Zn$_{8}$N$_{4}$HF$_{3}$ in C222 by MS1 (remark: doubtful: the cell and its end members may not have kept one structure) => mixing energy relative to Zn$_{2}$NF and Zn$_{2}$NH in the I41/amd structure -6.075 meV/atom
Zn$_{4}$N$_{2}$HF in F222 by DFT (LDA) (remark: doubtful: it includes the strain energy of another functional's geometry) => mixing energy relative to Zn$_{2}$NF and Zn$_{2}$NH in the I41/amd structure 10.82 meV/atom